Calculated properties

When AlInO3 [C2/m, no. 12] is calculated with PBE, the lattice constant a is 13.03 Å, the length of lattice vector b is 3.196 Å and the cell parameter along the c axis is 5.979 Å. When Al3N5ScY [Imm2, no. 44] is calculated with PBE, the directionally averaged hole effective mass (harmonic mean) is 0.404 m_0. When neutral lithium in an interstitial position in ReO3-type aluminum trifluoride (32-atom supercell) is calculated with PBE (remark: doubtful), the total magnetization of the cell is 0.000 μ_B and the max. atomic spin moment ms is 0.000 μ_B. We ran PBE+D3(BJ) on a freestanding sheet of ordered Hf0.5Zr0.5NCl [C2/m, no. 12] (2 layers thick) and found that its electron band mass is 0.61 m_0.